orthorhombic ReHfB2 (space group Amm2) by PBEsol -> frequency of the lowest Γ-point optical mode (negative values denote imaginary frequencies) 140.6 cm⁻¹